DFT results

Formula & Space group & Method & Remark & Formation energy referenced to the P4/mmm phases of BaSrBi$_6$ and BaSrSb$_6$ [meV atom⁻¹] \\
\hline
Bi$_3$SrBaSb$_3$ & P$\bar{4}$m2, #115 & r2SCAN & doubtful: it includes the strain energy of another functional's geometry & -4.200 \\